Computed values

Calculations on MoPd$_4$ [R$\bar{3}$m] (+1.5% (0001) biaxial strain, out-of-plane dimension fixed) with GGA-PBEsol yield a calculated band gap of 0.00 eV.

With optB88-vdW, we obtain for SrPtCuZn [R3m] a calculated band gap of 0.00 eV.

With HSE, we obtain for CsRbOsO$_2$F$_4$ [Cm] (-3% isotropic strain within the (001) plane) a calculated band gap of 3.15 eV.

With optB86b-vdW, we obtain for Fr$_2$AsOF$_5$ [I4mm] a calculated band gap of 3.24 eV.

With HISS, we obtain for LiF$_2$H [P6$_3$/mmc] a calculated band gap of 11.89 eV.

Calculations on SrTiPt$_2$Al [I$\bar{4}$m2] with HSE yield a calculated band gap of 0.00 eV.

Calculations on TaTi$_2$N$_3$ [P6$_3$mc] with r²SCAN yield a calculated band gap of 0.00 eV.

With HISS, we obtain for In$_3$AlP$_3$Sb [R3m] a calculated band gap of 1.33 eV.